Calculations on Rh-on-Rh(111) thermal ALD with (C2H5C5H4)Rh(CO)2 dosed before CH3OH in each cycle (doses: 10 Pa for 2 s then 100 Pa for 10 s, with 5 s purges) with a mean-field microkinetic model on r2SCAN+rVV10//rev-vdW-DF2 (worse than guessing on published processes) (remark: this model missed its lab check; the model has no sink for the precursor's carbon, so any that stays limits growth; the slab's lower magnetic state isn't used; no growth of Rh, with solid C favoured; that may be false, as this functional puts deposition too far uphill; not yet steady) yield a net GPC (Rh, 100 °C) of 0.00 atoms/nm².
Calculations on thermal ALD growth of RhSi on silicon-terminated RhSi(011) (MnP structure type, b < a < c) from rhodium acetylacetonate, Rh(acac)3, followed by Si2H6 (doses: 10 Pa for 2 s then 100 Pa for 10 s, with 5 s purges, acac: acetylacetonate) with a mean-field microkinetic model on r2SCAN+rVV10//rev-vdW-DF2 (worse than guessing on published processes) (remark: this model missed its lab check; growth from the precursor alone may be false; the model has no sink for the precursor's carbon, so any that stays limits growth; no growth of RhSi, with solid SiO2 favoured; that may be false, as this functional puts deposition too far uphill) yield a net GPC (Rh, 300 °C) of 0.00 atoms/nm² and a net GPC (Si, 300 °C) of 0.00 atoms/nm².